First-principles data

| crystal | system | theory | remark | result |
|---|---|---|---|---|
| N-for-O substitution in a monoclinic HfO2(010) stack with TiN(001) electrodes on both sides and 3.7 extra O per nm² | interface #1, 4.3 Å from the electrode's outermost atomic layer, in the monoclinic phase of HfO2, CN = 3 (Hf), 9.4×10¹³/cm² | hybrid DFT (HSE06) | one site in one model; not checked against measurements | E_f at the electrode's EF (N2 and O2 molecule references) 3.54 eV |
| Ti_Al in a-Al2O3 between ruthenium electrodes with (0001) surfaces | 2.3 Å from the outermost atomic plane of the electrode at interface 1, coordinated by 3 O and 2 Ru, 10.5×10¹³ cm⁻² | hybrid DFT (HSE06) | one site in one model; run without spin; a hybrid's energy for a metal is a doubtful reference; not checked against measurements | formation energy at the electrode's Fermi level (against hcp Ti and fcc Al) 0.07 eV |